Calculated properties

Task: estimate the B2GP-PLYP-D3(BJ)//ωB97X-D3(BJ) result for gaseous ZrCl3⁻ (singlet, anion of: zirconium trichloride) (remark: a ground state's spin is unsure; spin-contaminated).
Answer: singlet–triplet electronic energy gap (ET − ES) 0.08 eV

Task: estimate the r2SCAN+rVV10 result for the reaction Si-H + HCl → Si-Cl + H2 of one molecule with one Si-H bond in Si40C44H60 model of a-SiC:H at 42 at% H (at one 1.48 Å bond picked as typical, with the attacked Si bonded to H at 1.48, C at 1.85, C at 1.87 and C at 1.89 Å, and the leaving H to 1 Si, before the molecule comes) (remark: the glass is a bond-switching model).
Answer: attacked-Si Bader charge 2.75 e and atoms-in-molecules (AIM) net charge of the leaving hydrogen -0.66 e

Q: What does B2GP-PLYP-D3(BJ)//ωB97X-D3(BJ) give for the gas-phase dissociative ionization e⁻ + AlMe2(NMe3) → AlMe(NMe3) + CH3⁺ + 2 e⁻ (remark: not checked against measurements)?
A: The thermochemical threshold at 0 K is 12.08 eV.

Task: estimate the HSE06-D3(BJ)//r2SCAN+rVV10 result for the etch step (*Si)2(*SiF)SiF + CF2(g) → (*Si)2SiF-CF2-*SiF (CF2 inserting into the Si-Si dimer bond) on Si(100)-(2×1), with one F on each dimer atom (1.18 nm² cell) (remark: r2SCAN+rVV10 missed its lab check on barriers; a barrierless path may exist).
Answer: activation energy from the adsorbed state 0.27 eV, TS energy relative to isolated reactants 0.00 eV, activation energy of the reverse reaction 2.50 eV and overall barrier height (largest energy of any state relative to any preceding state) 0.27 eV

Q: What does PBEsol ΔSCF on HSE06 geometries give for an O atom (bonded to 1 Ga at 1.97 Å and 2 Hf at 2.05 to 2.08 Å; 0.6 Å into the amorphous HfO2 from the interface) in a stack of HfO2 on GaAs(110) (remark: atoms' shifts narrowly missed their lab check; one small model of the interface)?
A: The O 1s binding energy shift relative to the average inside the amorphous HfO2 is -0.18 eV, the O 1s binding-energy shift in the initial-state approximation, referenced to the mean line inside the amorphous HfO2 layer is 0.11 eV and the final-state (relaxation) component of the O 1s chemical shift referenced to the mean peak position inside the amorphous HfO2 is -0.29 eV.

Task: estimate the optB88-vdW//rev-vdW-DF2 result for the (01-12) surface of Ni2Al3 (No. 164) (axes: 4.0 × 4.0 × 4.9 Å) (remark: not checked against measurements).
Answer: WF 4.84 eV

Q: What does DD-PBE0 give for Cl_i defect in amorphous In-Ga-Zn oxide, cation ratio In:Ga:Zn = 5:1:3 (at a site where it relaxes in charge state -1 to a chloride ion with Cl–In bond lengths of 2.71, 2.76 and 2.85 Å, Fermi level at the CBM, relative to ½Cl2) (remark: a learned potential made the glass; not checked against measurements; one site in one model)?
A: The E_f (q = -1) is -1.41 eV.

Task: estimate the r2SCAN+rVV10 result for a C atom (bonded to H, 2 C and Sc; C-C 1.41 Å, C-Sc 2.67 Å; one of 6 alike) of gaseous tris(methylcyclopentadienyl)scandium (Sc(MeCp)3) (isolated-molecule calculation).
Answer: d_C-H 1.08 Å

Q: What does rev-vdW-DF2 on r2SCAN+rVV10 geometries give for the reaction Hf-O + H2 → Hf-H + H-O of one molecule with one Hf-O bond in amorphous HfO2 (at one 1.91 Å bond picked for a low product, with the attacked Hf bonded to 6 O, and the leaving O to 2 Hf at an angle of 140° to the bond) (remark: barely checked against measurements; a learned potential made the glass; other bonds change too; probably about 0.2 eV too low, to judge by coupled cluster on molecules; the search is unsure in glasses with a metal; the attacked bond doesn't fully break)?
A: The barrier height ΔE‡ relative to the infinitely separated molecule and glass is 1.75 eV.

Task: estimate the ωB97M-V/SMD//B3LYP-D4 result for the first transition state in the aqueous cleavage of the Si-C bond of Si(CH2SiH3)(OH)2-CH2SiH3 (a cluster model of SiC or SiCO) by HF2⁻ (3 further explicit waters, etchant at 1 mol/L, associative path; at this point: Si-F forms).
Answer: Wiberg bond order between the central Si and the leaving C 0.79, IAO-derived charge of the silicon center 1.69 e, IAO atomic charge on the departing C atom -1.10 e and Si-F WBO (bond being formed) 0.17

Q: What does r2SCAN + a Boltzmann size-effect model give for Cu3Al (No. 59) ((101) top surface, in-plane current perpendicular to [010], single crystal, fully diffuse surfaces, setting with a < b) (remark: not checked against measurements; its bulk resistivity comes from a calculation that missed its lab check)?
A: The line resistivity at 295 K (5 nm CD, aspect ratio 1) is 19.7 μΩ cm, the line resistivity at 295 K (10 nm CD, aspect ratio 1) is 12.0 μΩ cm and the line resistivity at 295 K (20 nm CD, aspect ratio 1) is 8.10 μΩ cm.

Task: estimate the r2SCAN+rVV10 result for polar orthorhombic (Pca21) HfO2 with Al on 3.12% of the cation sites and Nb on 3.12% of the cation sites (fully relaxed, single Hf30AlNbO64 SQS).
Answer: ECN of O 3.4 and mean bond distance of O to its bonded neighbours 2.118 Å

Q: What does DD-r2SCAN give for the Cr_In defect in bixbyite In2O3 (No. 206) (global-minimum configuration found for each charge state) (remark: the supercell may bias an open shell's anisotropy; not checked against measurements)?
A: The minimum eigenvalue of the elastic dipole tensor P(q = +1), electron chemical potential at the VBM (positive for a defect that expands the host) is -11.9 eV, the middle of the three eigenvalues of the elastic dipole P, charge state q = +1, Fermi level pinned at the VBM, P > 0 for expansion is -11.6 eV and the maximum principal elastic dipole, charge +1, EF − E_VBM = 0 (positive for expansion) is -10.9 eV.

Task: estimate the harmonic transition-state theory on RPBE//rev-vdW-DF2 result for the dissociation of adsorbed CH3CC into adsorbed CH2CC and H on Mo/N-terminated β-Mo2N(001) (remark: the program warned about an electronic state).
Answer: base-10 logarithm of the per-site reverse rate constant in s⁻¹ at 300 °C and unit coverages 5.7

Task: estimate the RPBE on rescaled r2SCAN geometries result for a pair of carbon and hydrogen interstitials in CuAl2 (No. 140) (θ phase, 96-site supercell, C–H distance 2.95 Å, no common host neighbours, C coordinated by 4 Al and H by 2 Al) (remark: not checked against measurements).
Answer: binding energy (positive for attraction) 0.076 eV

Q: What does ωB97M-V/SMD//B3LYP-D4 give for the first transition state in the aqueous cleavage of the Si-C bond of Si(OH)3-C(SiH3)3 (a cluster model of SiC or SiCO) by HF (3 further explicit waters, etchant at 1 mol/L, associative path; at this point: Si-F forms)?
A: The Wiberg bond order between the central Si and the leaving C is 0.67, the IAO-derived charge of the silicon center is 1.79 e, the IAO atomic charge on the departing C atom is -1.44 e and the Si-F WBO (bond being formed) is 0.27.

Q: What does PBEsol ΔSCF on r2SCAN+rVV10 geometries give for a W atom (in Cl3W; bonded to 3 Cl, and to 3 Ru of the surface) of reacted WCl5 (split into Cl3W (on Ru) and 2 × Cl (on Ru)) on bare Ru(0001) (coverage 0.99 per nm²) (remark: its lab check passed, but had no case like this; its calibration, in a metal, may not carry over; other products may be lower; less sure for a transition metal in a compound)?
A: The W 4f7/2 XPS peak position on a Fermi-referenced binding-energy scale calibrated with one measured line is 32.00 eV.

Task: estimate the r2SCAN+rVV10 result for the ligand transfer F* + Al(CH3)3 → CH3* + AlF(CH3)2, which hands CH3 to a top Al atom (originally bonded to 3 O and 3 F) on fluorinated α-Al2O3(0001), with 15.3 F per nm² (1.37 nm² cell).
Answer: Bader atomic charge of the reacting fluorine atom in the transition-state structure -0.95 e and Bader atomic charge of the reacting carbon atom in the transition-state structure -0.94 e

Q: What does RPBE on rescaled r2SCAN geometries give for a freestanding 0.84-nm-thick (10-10)-oriented thin film of MoP (No. 187) (6-atomic-layer slab, asymmetric termination, ordered F adsorption on the P-terminated top side at a coverage of 9.7 × 10¹⁴ atoms/cm²) (remark: this method missed its lab check on elements' work functions)?
A: The (Φ_top + Φ_bottom)/2 is 4.88 eV.

Q: What does rev-vdW-DF2 give for CH2OH(a) → CH2(a) + OH(a) on the nickel (111) surface (remark: this method missed its lab check)?
A: The ETS − EIS, with the adsorbed reactant as initial state is 0.63 eV.

Task: estimate the r2SCAN+rVV10 on r2SCAN geometries result for a single Cu interstitial in bond-switching amorphous SiO2 of ordinary density (charge state +1, averaged over cells) (remark: not checked against measurements; the glass is a bond-switching model).
Answer: barrier for 10 Å migration out of its deepest site 0.74 eV

Task: estimate the PBEsol ΔSCF on r2SCAN+rVV10 geometries result for an Al atom (in C3H9AlNO; bonded to O and N, and to 3 N of the surface) of the adsorbed product of the step N-AlMe(OiPr)* + NH3 → N-Al(NH2)(OiPr)* + CH4 (earlier: AlMe2(OiPr) monomer binds at N-H and loses Me as CH4) on (0001) face of beta-Si3N4 bearing 6.0 NH2 and 6.0 NH species per square nanometre (adsorbed at a surface density of 0.67 × 10¹⁴ per cm²) (remark: not checked against measurements; the product may have lower forms).
Answer: Al 2p3/2 core-level shift relative to Al bonded to O and 2 C in gas-phase AlMe2(OiPr) -2.08 eV

Q: What does CCSD(T)//PBE0-D3(BJ) give for the gas-phase reaction GeCl3(NH2) → GeCl2(NH2) + Cl?
A: The DH_298 (bond dissociation enthalpy) is 378.3 kJ mol⁻¹.

Task: estimate the r2SCAN result for zinc blende AlN with Li on 4.17% of the cation sites and Ti on 8.33% of the cation sites (stress-free, one quasi-random Al42Ti4Li2N48 cell) (remark: not checked against measurements).
Answer: total energy difference with respect to the wurtzite phase 83.0 meV per formula unit

Task: estimate the ωB97M-V//ωB97X-D3(BJ) result for the gas-phase dissociation SnMe(SiH3) → Sn(SiH3) + CH3 (remark: not checked against measurements).
Answer: BDE(0 K) 2.28 eV

Q: What does BEEF-vdW on rescaled rev-vdW-DF2 geometries give for the NiSi2(111) slab with one W atom substituted at the Ni site 0.7 Å below its Si-terminated surface (remark: the same calculation in rev-vdW-DF2 missed its lab check on pure metals)?
A: The E_f(W_Ni) vs. solid W and FM bulk Ni is 1.99 eV and the segregation energy E_seg with respect to the same type of site at a depth of 3.8 Å (negative if this site is favoured) is -0.26 eV.

Task: estimate the transition-state theory with Eckart tunneling on CCSD(T)//ωB97X-D3(BJ) result for the homogeneous gas-phase protolytic reaction between SiHCl3 and CH3OH producing SiCl3OCH3 and H2 (remark: the same calculation in ωB97M-V missed its lab check on rates).
Answer: log10 of the high-pressure-limit rate constant (cm³ molecule⁻¹ s⁻¹) at 100 °C -31.3, log10 of the high-pressure-limit rate constant (cm³ molecule⁻¹ s⁻¹) at 200 °C -27.8, log10 of the high-pressure-limit rate constant (cm³ molecule⁻¹ s⁻¹) at 300 °C -25.5 and log10 of the high-pressure-limit rate constant (cm³ molecule⁻¹ s⁻¹) at 400 °C -23.8

Q: What does scalar-relativistic CCSD(T) give for a two-atom system of uncharged Mo and Os in free space (energies in the center-of-mass system, collision at zero impact parameter, lowest state found) (remark: not checked against measurements; lacks spin-orbit coupling, which matters here; less sure, as one determinant describes the pair poorly)?
A: The classical turning point at 1 eV is 1.679 Å, the classical turning point at 3 eV is 1.632 Å, the classical turning point at 10 eV is 1.523 Å and the classical turning point at 100 eV is 1.158 Å.

Q: What does r2SCAN-D4//ωB97X-D3(BJ) give for the formation of the Ge(SiH3)⁺/SiH3⁻ ion pair in electron collisions with free Ge(SiH3)2 molecules (remark: not checked against measurements)?
A: The thermochemical threshold at 0 K is 8.80 eV.

Task: estimate the PBEsol on r2SCAN geometries result for interstitial O (4.1 Å into the electrode from the electrode's outer plane; nearest its centre are O at 0.0 Å, Al at 1.8 Å and Ti at 2.0 Å) in a stack of Ti3AlC(001)/monoclinic HfO2(001)/Ti3AlC(001) (remark: atoms' shifts narrowly missed their lab check; one small model of the interface; the stack's own moments are left out).
Answer: mean initial-state Ti 2p core-level shift (CLS) in binding energy due to the defect for 2 atoms at 3.5 Å from its centre -0.04 eV, mean initial-state Ti 2p core-level shift (CLS) in binding energy due to the defect for 2 atoms at 3.6 Å from its centre -0.02 eV and mean initial-state Ti 2p core-level shift (CLS) in binding energy due to the defect for 2 atoms at 3.7 Å from its centre 0.01 eV

Q: What does transition-state theory on r2SCAN+rVV10 give for the reaction [C5H14NSi]* + HfCp2Me2 → Me* + [C5H14NSi]Hf(C5H5)2Me* (HfCp2Me2 = bis(cyclopentadienyl)dimethylhafnium) at a full inhibitor layer of (dimethylamino)trimethylsilane (bound by SiMe3(NMe2) → SiC5H14N* + ½ H2; 2.0 per nm²) on bare W(110) (1.48 nm² cell, gas at 10 Pa) (remark: not checked against measurements; from a constrained structure, not a true saddle; with estimated vibrations)?
A: The Arrhenius activation energy Ea with the adsorbed state as initial state, T = 250 °C is 1.73 eV, the log10 of the prefactor of the reaction from the adsorbed state in s⁻¹ at 250 °C is 10.0, the base-10 logarithm of the unimolecular rate constant from the adsorbed state in s⁻¹ at 250 °C is -6.6 and the log10 of the forward turnover frequency in s⁻¹ at 250 °C, neglecting the reverse reaction is -15.1.

Task: estimate the rev-vdW-DF2 result for Rh(CO)2* on Al/Rh-terminated RhAl(110).
Answer: adsorbate net charge from Bader charge analysis -1.17 e, work function change upon adsorption at one adsorbate per 1.01 nm² 0.32 eV and ω_max of the adsorbate (harmonic) 1851 cm-1